crystal  space group  theory  states at the Fermi level [per eV per atom]
Rb2MgUTe4  P2/m  r2SCAN+rVV10  0.28